Compound	Space group	System	Functional	Remark	Highest phonon wavenumber at q = 0 (without LO–TO splitting) [cm^-1]
Sr2SnO2SeS	Cm, no. 8	-0.5% (100) biaxial strain	DFT-PBEsol	without LO-TO splitting	573
RbNaAg2Se2	P-3m1, no. 164	-	DFT-PBEsol	without LO-TO splitting	167
HgBe3S3Se	R3m	+2% uniaxial strain along [11-20]	DFT-PBEsol	without LO-TO splitting	637
YZr2N3	I4/mmm	+1% biaxial strain in the (001) plane	DFT-HSE06	without LO-TO splitting	527
Te2O3F2	P-1, no. 2	-1% (001) biaxial strain	rVV10	without LO-TO splitting	659
In4N3Sb	Pmm2, no. 25	-	PET-MAD-S 1.6 (machine-learned potential)	without LO-TO splitting	527
Zn4SSe2Te	Pmm2, no. 25	strained +1.2% in shear between [100] and [010]	DFT-r2SCAN	without LO-TO splitting	288
K2PtSe2	Cmc21, no. 36	keeping the K2PtS2 lattice	DFT-PBEsol	without LO-TO splitting	246
Hf2RuZn	Fm-3m	-	DFT-PBEsol	without LO-TO splitting	178
Sr2Au	Pnnm, no. 58	-1.2% (010) biaxial strain	PET-MAD-S 1.6 (machine-learned potential)	without LO-TO splitting	127
Ti2AuB2	Cmmm, no. 65	-	DFT-PBEsol	without LO-TO splitting	837
Cu3Sn2Pb	R32, no. 155	-	PET-OMat-S (machine-learned potential)	without LO-TO splitting	197
CsZn4P2As	P4/mmm, no. 123	-	PBEsol+SOC	doubtful: differences from other cells or methods may come from unequal k-meshes, smearings or other settings; without LO-TO splitting	307
CdYAl	P63/mmc	-	MACE-MPA-0 (machine-learned potential)	without LO-TO splitting	259
Zn2Cd3SSe4	Imm2, no. 44	-	PET-OMAD-S+D3(BJ) (machine-learned potential)	without LO-TO splitting	299
BeZn2STe2	P63mc, no. 186	+1.5% (11-20) biaxial strain	DFT-PBEsol	without LO-TO splitting	563